DFT results

OH-terminated amorphous HfO2 (6.7 OH nm⁻²), reaction [C6H5N]H* + Y(MeCp)3 → [C6H5N]Y(MeCp)2* + MeCpH (Y(MeCp)3 = tris(methylcyclopentadienyl)yttrium) at a full inhibitor layer of aniline (bound by aniline + OH* → C6H6N* + H2O; 4.2 per nm²), less one molecule per cell,, 1.19 nm² supercell by rev-vdW-DF2//r²SCAN+rVV10 (remark: not checked against measurements; one patch of a glass that a learned potential made) → reaction energy before product desorption, relative to the separated reactants 0.63 eV